Calculated properties

With r2SCAN+rVV10//rev-vdW-DF2, we obtain for the reaction Ir(Cp)* + H* → Ir* + CpH* on Ir(100) (remark: this method puts whole depositions too far uphill) a ΔE_rxn (species adsorbed separately) of 0.71 eV. Calculations on the H-transfer step from adsorbed NH2NH to the Rh(100) surface, NH2NH* → NHNH* + H* with rev-vdW-DF2 (remark: not checked against measurements) yield a ΔE_rxn (species adsorbed separately) of -0.76 eV.